Computed values

Rb2CuTlF6 [Fm-3m]
functional: r2SCAN meta-GGA
remark: doubtful
mean distance from the Cu site to its 6 nearest neighbours: 2.009 Å

MgCu2Cl6 [C2/m]
functional: r2SCAN+rVV10
mean distance from the Cu site to its 6 nearest neighbours: 2.436 Å